Formula  Symmetry  System  Functional  Remark  Result
SrNb7O9  P4/mmm  neutral Nb vacancy (site 2 of 3), 34-atom cell, from the pure elements  optB88-vdW  doubtful: it includes the strain energy of another functional's geometry  formation energy 3.04 eV
LaOH  R-3m  (11-20) surface, 4.0 Å film  HISS  -  computed band gap 4.68 eV
calcium gallium antimonide Ca$_4$GaSb  P4/mmm, tetragonal  neutral Ca monovacancy, 24 atoms per supercell  PBEsol  -  density of states within about 0.4 eV of the Fermi level 0.585 states/eV per atom
ruthenium palladium nickel boride RuPdNi$_2$B$_2$  Fmm2, orthorhombic  -  BEEF-vdW  doubtful: the average over energy may be far from the value at the Fermi level itself, and can even change the other way  density of states within about 0.4 eV of the Fermi level 0.713 states/eV per atom
YbAgBi intermetallic  P6$_3$mc, hexagonal  substitutional In impurity at the Bi site, 1 of 12 replaced  r²SCAN  doubtful: the average over energy may be far from the value at the Fermi level itself, and can even change the other way  density of states within about 0.4 eV of the Fermi level 4.996 states/eV per atom
InMnVF6  P312  -  PET-OMat-S (machine-learned potential)  -  lowest optical phonon at the zone centre (negative if imaginary) 63.71 cm⁻¹
potassium tribromide  P-1, triclinic  -  PET-OMat-S+D3(BJ) (machine-learned potential)  -  volume 35.9 Å³/atom
Pu2ZnGa3  R-3m  -  r²SCAN  -  formation energy -0.53 eV/atom